Simulation summary

- amorphous InGaZnO4 (cooled at 270 K/ps), In atom (neighbours O at 2.12, 2.21, 2.22, 2.23, 2.24 and 2.28 Å; nearest metal Ga at 2.92 Å; 3.62 Å from the defect) at interstitial H (charge 0; as H on metal; nearest metals Zn at 1.7 Å, In at 2.1 Å, Ga at 2.7 Å, Zn at 2.8 Å and Ga at 3.0 Å): HSE06 on r2SCAN geometries (remark: a learned potential made the glass; the structure isn't a minimum in HSE06; this method's Ga and In couplings were 30 to 70% too small in two measured radicals; the isotropic part lacks core polarization; this form is never the stable one in HSE06) ¹¹⁵In hyperfine tensor average (A_xx + A_yy + A_zz)/3 -32.9 MHz, principal hyperfine parameter A_ii of ¹¹⁵In (smallest in magnitude) -32.1 MHz, principal ¹¹⁵In hyperfine coupling constant of intermediate magnitude -33.1 MHz, ¹¹⁵In HFCC (largest-magnitude principal component) -33.5 MHz